DFT results

formula & case & theory & r(Si–N) for the bond being broken [Å] & MBO of the breaking Si–N bond & r(H–O) for the bond being broken [Å] & MBO of the breaking H–O bond & length of the forming Si–O bond [Å] & forming-bond Si-O Mayer BO \\
\hline
transition state of the gas-phase protolysis SiH(N(CH3)2)3 + HCOOH → SiH(N(CH3)2)2(OCHO) + HN(CH3)2 & singlet path & ωB97X-D3(BJ) & 1.83 & 0.83 & 1.37 & 0.45 & 2.82 & 0.13 \\